Q: What does r2SCAN+rVV10 give for a Cu2CdSnTe4 (101)/cubic ZrO2 (111) junction?
A: The work of separation W_sep is 0.58 J/m^2, the smallest cross-interface atomic separation is 2.08 Å and the potential step due to the interface dipole is 0.92 eV.

Task: estimate the r2SCAN with HSE06 band edges result for Os on Ge(111).
Answer: Schottky barrier height for electrons 0.33 eV and Schottky barrier height for holes 0.32 eV
In the lab, Os on Ge shows a Schottky barrier for electrons of 0.4 eV (300 K, n-type, highest reported value).